{"compound": "gaseous BBr3(NHMe2)⁻", "system": "doublet, in loosely held pieces, anion of: tribromo(dimethylamine)boron", "method": "ωB97X-D3(BJ)", "minimum interatomic separation between B and Br [angstrom]": 1.980, "B-N internuclear distance [angstrom]": 1.565}